First-principles data

NbB2 [P6/mmm], Ir migration by the vacancy mechanism, on Nb's site, paired with a vacancy of Nb by RPBE on r2SCAN geometries (remark: the same calculation in r2SCAN missed its lab check; an upper bound) -> activation energy of diffusion at a fixed vacancy concentration 4.21 eV
intermetallic RuTi [Pm$\bar{3}$m], lithium diffusion via vacancies, occupying the Ru lattice site, associated with a missing Ru atom by optB86b-vdW on r2SCAN geometries (remark: the same calculation in r2SCAN missed its lab check; an upper bound) -> activation energy of diffusion at a fixed vacancy concentration 4.00 eV
Ti$_{2}$CN [I4$_{1}$/amd], palladium diffusion via vacancies, atomically ordered alloy, impurity substituting for titanium and paired with a vacant titanium site by RPBE on r2SCAN geometries (remark: the same calculation in r2SCAN missed its lab check) -> activation energy of diffusion at a fixed vacancy concentration 3.23 eV
intermetallic IrAl [Pm$\bar{3}$m], zinc diffusion via vacancies, occupying the Al lattice site, associated with a missing Al atom by RPBE on r2SCAN geometries (remark: the same calculation in r2SCAN missed its lab check; an upper bound) -> activation energy of diffusion at a fixed vacancy concentration 2.24 eV
WC (tungsten monocarbide) [P$\bar{6}$m2], antimony diffusion via vacancies, occupying the W lattice site, associated with a missing W atom by PBEsol on r2SCAN geometries (remark: the same calculation in r2SCAN missed its lab check) -> activation energy of diffusion at a fixed vacancy concentration 3.48 eV
niobium nitride (Nb$_{4}$N$_{3}$) [I4/mmm], zinc diffusion via vacancies, occupying the Nb lattice site, associated with a missing Nb atom by PBEsol on r2SCAN geometries (remark: the same calculation in r2SCAN missed its lab check) -> activation energy of diffusion at a fixed vacancy concentration 3.28 eV
HfB$_{2}$ (hafnium diboride) [P6/mmm], niobium diffusion via vacancies, occupying the Hf lattice site, associated with a missing Hf atom by r2SCAN (remark: this method missed its lab check; may not be converged with the cell's size) -> activation energy of diffusion at a fixed vacancy concentration 6.74 eV
RuSi (ruthenium monosilicide) [Pm$\bar{3}$m], yttrium diffusion via vacancies, occupying the Ru lattice site, associated with a missing Ru atom by r2SCAN (remark: this method missed its lab check; may not be converged with the cell's size; an upper bound) -> activation energy of diffusion at a fixed vacancy concentration 2.51 eV
IrSi (iridium monosilicide) [Pnma], titanium diffusion via vacancies, at an Ir lattice site with a paired Ir vacancy, cell axes ordered b < a < c by optB86b-vdW on r2SCAN geometries (remark: the same calculation in r2SCAN missed its lab check; an upper bound) -> activation energy of diffusion at a fixed vacancy concentration 2.74 eV
WSi2 [I4/mmm], Cd migration by the vacancy mechanism, on Si's site, paired with a vacancy of Si by RPBE on r2SCAN geometries (remark: the same calculation in r2SCAN missed its lab check; may not be converged with the cell's size) -> activation energy of diffusion at a fixed vacancy concentration 0.78 eV
TaSi2 [P6222], V migration by the vacancy mechanism, on Ta's site, paired with a vacancy of Ta by RPBE on r2SCAN geometries (remark: the same calculation in r2SCAN missed its lab check; an upper bound) -> activation energy of diffusion at a fixed vacancy concentration 5.25 eV
Mo3Si [Pm-3n], In migration by the vacancy mechanism, on Mo's site, paired with a vacancy of Mo by optB86b-vdW on r2SCAN geometries (remark: the same calculation in r2SCAN missed its lab check; an upper bound) -> activation energy of diffusion at a fixed vacancy concentration 1.68 eV
HfC (hafnium(IV) carbide) [Fm$\bar{3}$m], tin diffusion via vacancies, occupying the C lattice site, associated with a missing C atom by RPBE on r2SCAN geometries (remark: the same calculation in r2SCAN missed its lab check) -> activation energy of diffusion at a fixed vacancy concentration 3.14 eV
Ti$_{3}$SiC$_{2}$ (titanium carbosilicide) [P6$_{3}$/mmc], rhenium diffusion via vacancies, occupying the Si lattice site, associated with a missing Si atom by PBEsol on r2SCAN geometries (remark: the same calculation in r2SCAN missed its lab check) -> activation energy of diffusion at a fixed vacancy concentration 0.79 eV
intermetallic Ni$_{2}$Al$_{3}$ [P$\bar{3}$m1], titanium diffusion via vacancies, occupying the Ni lattice site, associated with a missing Ni atom by RPBE on r2SCAN geometries (remark: the same calculation in r2SCAN missed its lab check; an upper bound) -> activation energy of diffusion at a fixed vacancy concentration 0.98 eV
Ni$_{3}$Si (trinickel silicide) [Pm$\bar{3}$m], iron diffusion via vacancies, occupying the Ni lattice site, associated with a missing Ni atom by PBEsol on r2SCAN geometries (remark: the same calculation in r2SCAN missed its lab check; an upper bound) -> activation energy of diffusion at a fixed vacancy concentration 1.09 eV
AuAl2 [Fm-3m], Si migration by the vacancy mechanism, on Al's site, paired with a vacancy of Al by PBEsol on r2SCAN geometries (remark: the same calculation in r2SCAN missed its lab check) -> activation energy of diffusion at a fixed vacancy concentration 0.97 eV
NbN (niobium(III) nitride) [P$\bar{6}$m2], antimony diffusion via vacancies, occupying the N lattice site, associated with a missing N atom by r2SCAN (remark: this method missed its lab check; a structure wasn't relaxed in its final electronic state) -> activation energy of diffusion at a fixed vacancy concentration 3.72 eV
NbC (columbium carbide) [Fm$\bar{3}$m], tin diffusion via vacancies, occupying the C lattice site, associated with a missing C atom by RPBE on r2SCAN geometries (remark: the same calculation in r2SCAN missed its lab check; the ideal crystal is unstable in this method) -> activation energy of diffusion at a fixed vacancy concentration 2.63 eV
ZrSi$_{2}$ (zirconium disilicide) [Cmcm], germanium diffusion via vacancies, on Si's site, paired with a Si vacancy, axes c < a < b by r2SCAN (remark: this method missed its lab check) -> activation energy of diffusion at a fixed vacancy concentration 1.25 eV
VN (vanadium(III) nitride) [P$\bar{6}$m2], nickel diffusion via vacancies, occupying the N lattice site, associated with a missing N atom by optB86b-vdW on r2SCAN geometries (remark: the same calculation in r2SCAN missed its lab check; a lower path may be missing) -> activation energy of diffusion at a fixed vacancy concentration 2.25 eV
Mo$_{2}$C (molybdenum hemicarbide) [Pbcn], chromium diffusion via vacancies, replacing molybdenum, paired with a molybdenum vacancy, with a < c < b by PBEsol on r2SCAN geometries (remark: the same calculation in r2SCAN missed its lab check) -> activation energy of diffusion at a fixed vacancy concentration 2.66 eV
Ta$_{2}$C (ditantalum carbide) [P$\bar{3}$m1], zinc diffusion via vacancies, occupying the Ta lattice site, associated with a missing Ta atom by PBEsol on r2SCAN geometries (remark: the same calculation in r2SCAN missed its lab check) -> activation energy of diffusion at a fixed vacancy concentration 2.74 eV
Ti$_{5}$Si$_{3}$ (pentatitanium trisilicide) [P6$_{3}$/mcm], gallium diffusion via vacancies, occupying the Ti lattice site, associated with a missing Ti atom by optB86b-vdW on r2SCAN geometries (remark: the same calculation in r2SCAN missed its lab check; an upper bound) -> activation energy of diffusion at a fixed vacancy concentration 2.10 eV